First-principles data

crystal & symmetry & functional & shear modulus [GPa] & Young's modulus [GPa] \\
\hline
LaZrTa3O11 & C2 & DFT (r2SCAN) & 65 & 172 \\
wurtz-stannite Ag2HgGeS4 & - & DFT (r2SCAN) & 15 & 42 \\
Ni2GaS3 & Cc & DFT (PBEsol) & 20 & 57 \\
Y2ScTe4 & C2/m & DFT (r2SCAN) & 24 & 61 \\